{"formula": "pristine platinum (111) surface", "case": "one impact of a neutral 6.8 eV Xe atom, incidence angle 45° from the surface normal, impact parameters 0.92 and 1.05 Å to two top-layer Pt atoms, slab at 0 K, depth measured from the topmost host atom, positive inward", "xc": "r²SCAN molecular dynamics", "remark": "one trajectory, not a mean", "distance from the projectile to its nearest atom (at 123.1 fs) [Å]": 2.12, "distance from the projectile to its nearest atom (at 140.4 fs) [Å]": 2.38, "distance from the projectile to its nearest atom (at 199.7 fs) [Å]": 3.55, "distance from the projectile to its nearest atom (at 228.5 fs) [Å]": 3.72, "distance from the projectile to its nearest atom (at 257.2 fs) [Å]": 3.99, "distance from the projectile to its nearest atom (at 315.1 fs) [Å]": 4.79}